First-principles data

Mo3S4SeTe (Cm), sheet, 2 layers by r2SCAN+rVV10 (remark: doubtful) -> ionization energy 4.87 eV
GaAlN₂ (No. 156), neutral Ga interstitial (Gaᵢ), supercell of 36 atoms by AM05 (remark: doubtful) -> net spin moment of the cell 0.000 μB, largest spin moment on one atom 0.000 μB
(001)-oriented GeSi₃ surface (No. 10), H-passivated thin film, t = 20.3 Å by HSE06@PBE -> electron affinity 3.50 eV
CdZn₂S₃ (No. 119), In at the Cd position (In_Cd), site fraction 1/5 by MACE-MPA-0 (machine-learned potential) -> substitution energy 0.44 eV
GaVC₂ (No. 186), Hg at the Ga position (Hg_Ga), with 12.5% mercury by DFT (PBEsol) (remark: doubtful) -> lattice constant c 10.14 Å, mean distance from the doped site to its 4 nearest neighbours 2.208 Å
(001)-oriented MgO surface, slab thickness = 4.2 Å by HSEsol -> computed band gap 4.72 eV; vs experiment: bulk MgO (Fm-3m): band gap = 7.83 eV
FeTeO₄F (No. 15) by SevenNet-0 (machine-learned potential) (remark: not the ground state) -> bulk modulus 44 GPa
ScSbSTe₂ (No. 8), two-dimensional crystal, 2-layer stack by HSEsol (remark: doubtful: the step to a band edge, which was taken from another method's bands, may not hold here) -> computed band gap 0.38 eV
In₄PSb₃ (No. 38) by MACE-MPA-0 (machine-learned potential) -> shear modulus (Hill average) 17.86 GPa, Young's modulus (Hill average) 47.21 GPa, highest zone-centre vibration of the computed cell 270.8 cm⁻¹, Poisson's ratio (Hill average) 0.322, Vickers hardness (empirical estimate) 2.697 GPa, longitudinal speed of sound in a polycrystal 3.587 km/s
(010)-oriented Zn₃S₂Se surface (No. 44), slab thickness = 11.6 Å by r2SCAN meta-GGA -> surface energy 0.54 J/m2
In₃SbBi₂ (No. 156) by revPBE -> elastic constant C33 56.83 GPa, elastic constant C44 13.47 GPa
(010)-oriented InGa₂P₃ surface (No. 44), slab thickness = 5.9 Å by DFT (PBEsol) -> ionization energy 5.35 eV
ZrTiN₂ (No. 166), neutral vacancy on the Ti sublattice (V_Ti), 28 atoms per supercell, pure elements as reference by DFT (PBEsol) -> formation energy 3.51 eV
AlSb (No. 156), Ge at the Al position (Ge_Al), site fraction 1/18 by DFT-LDA (remark: doubtful: it includes the strain energy of another functional's geometry) -> substitution energy 1.09 eV
Ag3Br2I (I4/mmm), (110) surface, 8.7 Å film by PBE+D3 -> ionization energy 5.20 eV
B2 CoFe (Pm-3m) by DFT (PBEsol) -> formation energy -0.03 eV/atom
Cd2HgF6 (Immm) by DFT (PBEsol) -> bulk modulus 106 GPa
Cd2ZnS3 (C2), (100) surface, 6.0 Å film by DFT (PBEsol) -> surface energy 0.49 J/m2
(112̄0)-oriented TiTaSi₂ surface (No. 187), slab thickness = 5.8 Å by MS2 -> density of states within about 0.2 eV of the Fermi level 0.725 states/eV per atom
(112̄0)-oriented Al₃PAs₂ surface (No. 156), slab thickness = 4.0 Å by HSE03 -> computed smallest direct gap 2.747 eV
(010)-oriented beta-PtI₂ surface, slab thickness = 12.8 Å by RPBE (remark: doubtful: it includes the strain energy of another functional's geometry) -> surface energy 0.28 J/m2
B3PSb2 (P3m1), neutral P vacancy, under +1% of biaxial strain in the (0001) plane ({111} on the underlying cubic axes), 54-atom cell by DFT (PBEsol) (remark: doubtful: the moment doesn't fit the electron count, so bands are partly filled on this k-mesh) -> net spin moment of the cell 0.778 μB, largest spin moment on one atom 0.098 μB
SiGe₂N₄ (No. 74) by PET-OMat-S+D3(BJ) (machine-learned potential) -> volume 9.4 Å³/atom
HfSiC2 (R3m), (11-20) surface, 6.6 Å film by r2SCAN meta-GGA -> electron affinity 2.79 eV